Calculated properties

At the r2SCAN+rVV10 level, KNaSO4 in P3m1 shows a bulk modulus of 44 GPa.
At the r²SCAN level, tetragonal SrCu₉Zn₂ in I4₁/amd shows a bulk modulus of 108 GPa.
At the r²SCAN level, tetragonal Co₂Al in P4/mmm shows a bulk modulus of 183 GPa.
According to r2SCAN+rVV10, orthorhombic TiTa₆Mo₅ in Cmmm has a bulk modulus of 226 GPa.
At the r2SCAN+rVV10 level, Ti3NbC4 in Cmmm shows a bulk modulus of 280 GPa.
At the r2SCAN+rVV10 level, Cs4MgCl6 in R-3c shows a bulk modulus of 18 GPa.
At the r²SCAN level, cubic La₁₂Ni₆Zn in Im3̄ shows a bulk modulus of 38 GPa.
At the r²SCAN level, brownmillerite Ba₂In₂O₅ shows a bulk modulus of 103 GPa.